Calculations on rhombohedral Y3Ca5Se8 (R-3m) with DFT-r2SCAN yield a theoretical band gap of 0.00 eV. Calculations on Hg3ZnS4 (P-43m) with GW (G0W0 from r2SCAN) yield a theoretical band gap of 0.93 eV. With DFT-HSE06, we obtain for orthorhombic ZnNa2Si2O6 (Fdd2) a theoretical band gap of 5.89 eV. Calculations on triclinic MgCl6 (P-1) with GW (G0W0 from HSE06) yield a theoretical band gap of 5.99 eV. With DD-r2SCANH with spin-orbit coupling, we obtain for stannite SnMgCu2S4 a theoretical band gap of 1.74 eV. As measured, it has a band gap of 1.6 eV. Calculations on tetragonal CuSrTeF (P4/nmm) with DFT-r2SCAN yield a theoretical band gap of 1.84 eV. With DFT-r2SCAN, we obtain for Sr6Nb7O21 (R-3) a theoretical band gap of 0.00 eV. Calculations on MgNi3H6 (R-3m) with DFT-r2SCAN yield a theoretical band gap of 0.00 eV. With DFT-HSE06, we obtain for orthorhombic PtFeSr4O8 (Cmmm) a theoretical band gap of 0.93 eV. With DFT-HSE06, we obtain for Cd2ZnSe2S (Cmc21) a theoretical band gap of 1.98 eV. With DD-r2SCANH with spin-orbit coupling, we obtain for monoclinic Ba3Si4P6 (P21/m) a theoretical band gap of 1.23 eV. Calculations on orthorhombic CdSr2As2 (Cmc21) with r2SCAN+rVV10 yield a theoretical band gap of 0.97 eV. With DD-RSH-CAM with spin-orbit coupling, we obtain for InAl2P3 (Imm2) a theoretical band gap of 2.34 eV. With DFT-HSE06, we obtain for CuIn3Sb2Te2 (P-4m2) a theoretical band gap of 0.49 eV. With DFT-HSE06, we obtain for monoclinic CrMgO4 (C2/m) a theoretical band gap of 3.78 eV. Calculations on Sb3AsTe3 (R-3m) with DFT-r2SCAN (remark: without spin-orbit coupling) yield a theoretical band gap of 0.00 eV.